DFT results

Bi2S6O21 (P-1)
functional: r2SCAN+rVV10
magnetization M: 0.0 Bohr magnetons per atom

MnNi6Be3Si2 (P4/nmm)
functional: DFT (r2SCAN)
magnetization M: 0.0 Bohr magnetons per atom

monoclinic WMg₂Se₅ (Pc, monoclinic)
functional: r2SCAN+rVV10
magnetization M: 0.0 Bohr magnetons per atom

monoclinic GaCuSi₂ (C2/m, monoclinic)
functional: DFT (r2SCAN)
magnetization M: 0.0 Bohr magnetons per atom

orthorhombic Zr₃O₂ (Amm2, orthorhombic)
functional: DFT (r2SCAN)
magnetization M: 0.0 Bohr magnetons per atom

orthorhombic BiPbCs (C222₁, orthorhombic)
functional: DFT (r2SCAN)
magnetization M: 0.0 Bohr magnetons per atom

orthorhombic SnRuSi₂As₅ (Pbca, orthorhombic)
functional: r2SCAN+rVV10
magnetization M: 0.0 Bohr magnetons per atom

tetragonal AuPd₂V (I4/mmm, tetragonal)
functional: DFT (r2SCAN)
magnetization M: 0.0 Bohr magnetons per atom